First-principles data

At the r2SCAN+D3(BJ) level, CsRbLa2O4 [P-6m2] shows an average electron effective mass of 0.64 m_0.
According to r²SCAN, MgZn3Se4 [Pmm2] has an average electron effective mass of 0.15 m_0.
According to mTASK, MgSbSe2Br [C2/m] has an average electron effective mass of 0.41 m_0.
At the r2SCAN+SOC level, yttrium aluminum indium iodide (Y2AlInI8) [P-1] (remark: doubtful) shows an average electron effective mass of 0.92 m_0.
According to r²SCAN, titanium lead oxide (TiPb2O6) [P-31m] has an average electron effective mass of 0.29 m_0.
According to LMBJ, HgPSeS2 [C2/m] has an average electron effective mass of 0.30 m_0.
At the r²SCAN level, La6BiAsO12 [R-3] shows an average electron effective mass of 1.84 m_0.
According to PBEsol, yttrium scandium gallium nitride (Y2ScGaN4) [R3m] has an average electron effective mass of 0.29 m_0.
At the r²SCAN level, LuSbO3 [R3m] shows an average electron effective mass of 0.65 m_0.
At the BEEF-vdW level, magnesium thorium iodide (MgThI6) [P-31m] shows an average electron effective mass of 4.52 m_0.
At the PBEsol level, lead cadmium telluride (PbCd2Te3) [Pmn2_1] shows an average electron effective mass of 0.37 m_0.
At the mTASK level, AuGaS2 [Cc] shows an average electron effective mass of 0.35 m_0.
According to HISS+SOC, Ba2InPO6 [Fm-3m] has an average electron effective mass of 0.29 m_0.
At the LDA level, In3NbO4 [Imm2] shows an average electron effective mass of 0.59 m_0.
According to r2SCAN+D3(BJ), Al2PAsO8 [Cmmm] has an average electron effective mass of 0.40 m_0.
According to HSE06+D3(BJ), ZrTiGeS6 [P3m1] has an average electron effective mass of 0.42 m_0.